Computed values

According to AK13, monoclinic CaSn2O5 (space group C2/c) has a hole mass (harmonic mean over directions) of 2.375 m_e.

At the GLLB-SC level, monoclinic C2H6Mg (space group P21/c) (remark: doubtful) shows a hole mass (harmonic mean over directions) of 2.651 m_e.

At the DFT-r2SCAN level, trigonal SrInAlF6 (space group P312) shows a hole mass (harmonic mean over directions) of 1.901 m_e, an elastic constant C11 of 66.28 GPa, an elastic constant C12 of 68.29 GPa, an elastic constant C13 of 20.49 GPa and an elastic constant C33 of 22.61 GPa.

According to AM05, tetragonal CaBiSe2F (space group P4/nmm) has a hole mass (harmonic mean over directions) of 0.193 m_e.

According to DFT-PBEsol, NbVO5 (space group Cc) (+2% uniaxial strain along [010]) has a hole mass (harmonic mean over directions) of 2.393 m_e, an energy relative to the unstrained cell of 1.809 meV/atom and a uniaxial stress, positive in tension of 2.921 GPa.

According to DFT-PBEsol, monoclinic BaZrPbO5 (space group C2/c) ((100) in-plane biaxial strain of -1%) has a hole mass (harmonic mean over directions) of 0.682 m_e, an energy relative to the unstrained cell of 2.346 meV/atom and a mean in-plane stress, positive in tension of -1.982 GPa.

At the MVS level, HgB2C8N8 (space group P-3m1) (remark: doubtful) shows a hole mass (harmonic mean over directions) of 2.941 m_e.

Experimentally, unstrained Si (Fd-3m) has a hole mass of 0.49 m_e (300 K). According to DFT (LDA), hexagonal diamond silicon (space group P63/mmc) (+0.75% shear, axes [0001] and [1-100]) (remark: doubtful: the gap is so narrow that the bands may be inverted) has a hole mass (harmonic mean over directions) of 0.267 m_e.

At the MGGAC level, trigonal KScSe2 (space group P3m1) (remark: doubtful) shows a hole mass (harmonic mean over directions) of 0.529 m_e.

At the vdW-DF level, monoclinic Cd4ZnSTe4 (space group Cm) shows a hole mass (harmonic mean over directions) of 0.136 m_e.

At the optB88-vdW level, triclinic C20H17ClN2O4 (space group P1) (remark: doubtful) shows a hole mass (harmonic mean over directions) of 5.678 m_e.

At the rVV10 level, monoclinic C4H5F2NO2 (space group P21/c) (pressurized to 4.5 GPa) (remark: doubtful) shows a hole mass (harmonic mean over directions) of 7.300 m_e.

According to r2SCAN+D3(BJ), monoclinic C4H10N4O2 (space group P21/c) (+5.4% shear, axes [010] and [001]) (remark: doubtful) has a hole mass (harmonic mean over directions) of 6.047 m_e.

At the SCAN level, monoclinic PbCd2SSe2 (space group Cm) (remark: doubtful) shows a hole mass (harmonic mean over directions) of 0.970 m_e.

According to DFT-r2SCAN, trigonal Hf6N6TeS2 (space group P-31m) (remark: doubtful) has a hole mass (harmonic mean over directions) of 0.432 m_e.

According to rVV10, monoclinic C2N4O4Se3 (space group C2/c) has a hole mass (harmonic mean over directions) of 2.256 m_e.

At the rev-vdW-DF2 level, InGa3S4 (space group R3m) (at 4 GPa) shows a hole mass (harmonic mean over directions) of 0.301 m_e.

At the DFT-PBEsol level, rhombohedral ScGa6As7 (space group R3m) shows a hole mass (harmonic mean over directions) of 0.183 m_e.

According to SCAN+rVV10, rhombohedral In2Al3BN6 (space group R3) has a hole mass (harmonic mean over directions) of 1.436 m_e.

According to DFT-r2SCAN, SrMgCr2O8 (space group I-4m2) (remark: doubtful) has a hole mass (harmonic mean over directions) of 4.809 m_e.

According to r2SCAN+rVV10, cubic PZO (space group Pm-3m) (remark: doubtful) has a hole mass (harmonic mean over directions) of 1.566 m_e.

At the DFT (LDA) level, trigonal ScGaN2 (space group P-3m1) (in the unit cell of InGaN2) shows a hole mass (harmonic mean over directions) of 0.583 m_e.

According to GFN1-xTB (tight binding), hexagonal Ge3SiC4 (space group P-6m2) (-2% [11-20] uniaxial strain) (remark: doubtful: it relaxed to a cell whose proportions differ from the given one's by over 8%) has a hole mass (harmonic mean over directions) of 1.590 m_e, an energy relative to the unstrained cell of 6.953 meV/atom and a uniaxial stress, positive in tension of -6.029 GPa.

At the DFT-HSE06 level, monoclinic Ba5BiAsO2 (space group Cm) (remark: doubtful) shows a hole mass (harmonic mean over directions) of 1.226 m_e.

According to DFT-HSE06, rhombohedral Hg3Zn2STe4 (space group R3m) (remark: doubtful: the gap is so narrow that the bands may be inverted) has a hole mass (harmonic mean over directions) of 0.093 m_e.

According to vdW-DF-cx, tetragonal In7P5As2 (space group I-4m2) has a hole mass (harmonic mean over directions) of 0.073 m_e.

According to DFT-r2SCAN, Zn4GaAlO7 (space group P63/mmc) has a hole mass (harmonic mean over directions) of 1.072 m_e.

At the DFT-r2SCAN level, orthorhombic Cs2ZnSi (space group Cmcm) shows a hole mass (harmonic mean over directions) of 0.559 m_e.

At the DFT-r2SCAN level, cubic double perovskite Ba2BiTaO6 shows a hole mass (harmonic mean over directions) of 0.354 m_e.

At the DFT-HSE06 level, rhombohedral FrCrS2 (space group R-3m) shows a hole mass (harmonic mean over directions) of 0.629 m_e, a shear modulus (Hill average) of 36.39 GPa, a Young's modulus (Hill average) of 89.66 GPa, an elastic constant C11 of 113.5 GPa, an elastic constant C12 of 27.20 GPa and an elastic constant C13 of 26.85 GPa.

At the DFT-PBEsol level, tetragonal Cu6TaVTe8 (space group P-4m2) ((110) in-plane biaxial strain of +1%) shows a hole mass (harmonic mean over directions) of 0.387 m_e, an energy relative to the unstrained cell of 1.019 meV/atom and a mean in-plane stress, positive in tension of 0.705 GPa.

At the DFT-r2SCAN level, monoclinic KLiCdSe2 (space group C2/m) shows a hole mass (harmonic mean over directions) of 0.657 m_e.